Computed values

formula, symmetry, case, theory, computed maximum gap around the Fermi energy [eV], computed electronic gap between occupied and empty levels [eV]
LaB3O6, C2/c, "S substituting for O (site 1 of 3), 1 in 36", DD-r2SCANH, 7.506, 7.506